## Si(100)-(2×1), with one H on each dimer atom, etch step (*Si)2(*SiH)SiBr + HBr(g) → (*Si)(*SiH)SiBr2 + *SiH (HBr breaking the Si-Si back bond), 1.18 nm² cell
r²SCAN+rVV10 results
ΔE<sub>ZPE</sub> of adsorption into the pre-reaction state: 0.02 eV
zero-point term in the energy of reaction, referenced to the separated reactants: 0.06 eV

## α-cristobalite SiO<sub>2</sub>(101) surface with 4.9 single silanol groups/nm², reaction O-InMe2* + H2O2 → O-InMe(OMe)* + H2O (oxidant's insertion; following O-H* + InMe3 → O-InMe2* + CH4; the grafted In is bonded to one O and one OH of the surface), simulation cell of area 1.63 nm²
r²SCAN+rVV10 results
change in zero-point energy upon adsorption, before any reaction: 0.09 eV